Simulation summary

Crystal	Case	Functional	Remark	q(E_F = E_VBM), Al0.25Ga0.75N [e]	Stable charge state at the CBM of Al0.25Ga0.75N [e]
V_O near the interfaces of SiO2 on polar-terminated Al0.25Ga0.75N	a-SiO2/Al0.25Ga0.75N(000-1) N-face, interface 2, 4.7 Å into the a-SiO2, site bonded to 2 Si	r2SCAN	one site in one model; shallow levels aren't counted; its rebonding leaves an atom further out short of a bond	2	0.00
H interstitial defect near the Al2O3–Al0.25Ga0.75N(0001) interface	in a-Al2O3, 2.1 Å from interface 2 with the N face (000-1) of Al0.25Ga0.75N, relaxed with 1 O bond(s) at charge +1 and 2 Al bond(s) at charge -1	HSE06	one site in one model; shallow levels aren't counted; its depth differs with its charge	1	-1
•N≡Si2Al dangling bond with an added F, near the interface of Si3N4 on polar-face Al0.25Ga0.75N	within amorphous Si3N4, 1.1 Å from interface 1 (Al0.25Ga0.75N (0001), metal face, against Si3N4)	r2SCAN	one site in one model; shallow levels aren't counted; a lower structure may be missing; the passivant doesn't stay bonded at the defect; the defect moves or rebonds away from this site; a nearby site is lower; a lower state of another sort isn't counted	0.00	-2